Tersoff (force field) gives SiGe (P3m1) a bulk elastic modulus of 86 GPa.
PBE predicts that cubic perovskite strontium hafnium oxide has a bulk elastic modulus of 161 GPa.
PBEsol predicts that FeRhAl<sub>2</sub> (Fm-3m) (on the lattice of LiRhAl2) has a bulk elastic modulus of 140 GPa.
LDA gives SnGeSe<sub>2</sub> (Pmc2<sub>1</sub>) a bulk elastic modulus of 40 GPa.
PBE predicts that trimagnesium diphosphide (Mg<sub>3</sub>P<sub>2</sub>) (P-3m1) has a bulk elastic modulus of 60 GPa.
PBEsol predicts that bismuth oxytelluride (Bi<sub>2</sub>O<sub>2</sub>Te) (I4/mmm) (on the lattice of Bi2O2Se) has a bulk elastic modulus of 119 GPa.
r²SCAN gives L10 TiGa (P4/mmm) a bulk elastic modulus of 128 GPa.
PBEsol predicts that SnSi2 (Cm) has a bulk elastic modulus of 70 GPa.
PBEsol gives InGa<sub>2</sub>N<sub>3</sub> (I-4m2) a bulk elastic modulus of 167 GPa.
PBE predicts that InAlTe3 (P63/mmc) has a bulk elastic modulus of 42 GPa.
PBE+D3(BJ) predicts that HfPt3Se8 (C2/m) has a bulk elastic modulus of 40 GPa.
rev-vdW-DF2 predicts that CsRbPdIBr5 (Imm2, orthorhombic) has a bulk elastic modulus of 15 GPa.
r²SCAN predicts that Heusler MnNi<sub>2</sub>Sn has a bulk elastic modulus of 152 GPa.
LDA gives cubic perovskite rubidium calcium trichloride a bulk elastic modulus of 33 GPa.
vdW-DF2 predicts that CdZrO3 (R3c) has a bulk elastic modulus of 144 GPa.
PET-MAD-S 1.6 (machine-learned potential) predicts that Ga4Al3Sb3As4 (R3m) has a bulk elastic modulus of 58 GPa.